Ca8P5Se (I-4) / r2SCAN+rVV10 (remark: with most of the surface rearranged) / elongation of the equilibrium morphology: 1.08 / particle flatness (Wulff model): 1 / percentage of total facet area from the dominant form in the equilibrium morphology: 28 % / average surface energy of the equilibrium crystal shape: 0.86 J/m^2 / 5 nm particle formation energy: -1.303 eV/atom / ECS sphericity: 0.96